First-principles data

PET-OMAD-S (machine-learned potential) predicts that Pb$_{5}$ZnSe$_{6}$ [C2/m] has a volume of 26.9 A^3/atom.
r²SCAN predicts that Pb$_{4}$MnSe$_{2}$Te$_{3}$ [I4mm] (biaxial ε$_{∥}$ = +1.2%, (001) plane) (remark: not the ground state) has a volume of 31.8 A^3/atom.
rVV10 predicts that Ga$_{3}$N$_{2}$Sb [R32] has a volume of 23.4 A^3/atom.
GGA-PBEsol gives ZrPt2In [P42/mmc] a volume of 18.0 A^3/atom.